formula; case; method; remark; quadrupole coupling C_Q of ¹⁷O [MHz]
amorphous InGaZnO4 (cooled at 3 K/ps); "O atom (bonded to 2 In, 1 Ga and 1 Zn; 3.13 Å from the defect) at an O vacancy (charge 0; the missing O was bonded to 2 In and 1 Ga; nearest metals Ga at 1.6 Å, In at 1.8 Å, In at 2.4 Å, Ga at 3.3 Å and Zn at 3.4 Å)"; HSE06 on r2SCAN geometries; "such values missed their lab check; a learned potential made the glass"; 2.16